Simulation summary

## gas-phase protonolysis TS for Al(C2H5)3 + HI → Al(C2H5)2I + C2H6, on the singlet potential energy surface
ωB97X-D3(BJ) results
imaginary frequency ν‡ (absolute value): 386 cm⁻¹
Hirshfeld group charge Q of the atoms originating from the first reactant: -0.09 e

## transition state for gas-phase oxidative addition of N2H4 to Co(CO)3 to give Co(NH2)2(CO)3, reaction path with spin multiplicity 2
ωB97X-D3(BJ) results
imaginary frequency ν‡ (absolute value): 2144 cm⁻¹
Hirshfeld group charge Q of the atoms originating from the first reactant: -0.14 e
summed atomic spin populations Σρ_spin of the reactant 1 fragment: 0.52